Simulation summary

Sr2ZrTiO6 (C2/m)
functional: rigid-ion Morse (force field)
atomic volume: 13.1 Å3/atom